First-principles data

Q: What does PBEsol give for Mo at the Ga position (MoGa) in zinc-blende gallium arsenide in #216 (charge state -1) (remark: from a small supercell, whose images affect the defect strongly)?
A: The d(Mo–As) for the 4 closest As atoms is 2.41 Å.